Simulation summary

| crystal | space group | case | method | remark | ΔHf [eV per atom] | experiment |
|---|---|---|---|---|---|---|
| TaSnTe4 | P2/m | - | PBE+D3(BJ) | - | -0.21 | - |
| Ag4SSe | Amm2 | - | DFT-PBE | - | -0.07 | - |
| SrFBr | P6₃/mmc, no. 194 | - | revPBE | - | -3.15 | - |
| TiReTe₄ | P6̄m2, no. 187 | - | PET-OMat-S (machine-learned potential) | doubtful: it includes the strain energy of another functional's geometry | -0.22 | - |
| Ba2Ag2CSe | P-6m2 | - | revPBE+D3(BJ) | - | -0.02 | - |
| lithium bismuthate | R3̄c, no. 167 | - | DFT-PBE | - | -1.18 | - |
| LiCuS | P4̄2m, no. 111 | - | DFT-PBEsol | - | -0.73 | - |
| BaCaSn2O6 | Amm2 | - | revPBE | - | -2.00 | - |
| TiMoS₄ | Cm, no. 8 | - | r²SCAN+rVV10 | doubtful: it includes the strain energy of another functional's geometry | -1.16 | - |
| anatase-type zirconium dioxide | - | - | DFT-PBEsol | - | -3.50 | ZrO2 (monoclinic, P21/c): formation enthalpy -263.1 kcal/mol (298 K) |
| VTaNbC₃ | P3̄m1, no. 164 | P3̄m1 atomic arrangement with 33% mixed pairs | PET-MAD-S 1.6 (machine-learned potential) | - | -0.66 | - |
| Ga₃PSb₂ | P3m1, no. 156 | - | SCAN | doubtful: it includes the strain energy of another functional's geometry | -0.17 | - |
| CdZn₄Se₅ | I4̄m2, no. 119 | - | PBE+D3(BJ) | - | -0.57 | - |
| calcium-ferrite-type CaCo₂O₄ | - | - | DFT-PBE | doubtful: it includes the strain energy of another functional's geometry | -1.54 | - |
| AgIn₂ | I4/mmm, no. 139 | - | DFT-PBE | - | 0.02 | - |
| Ta₆AlSiC₄ | P6̄m2, no. 187 | - | DFT-PBEsol | - | -0.62 | - |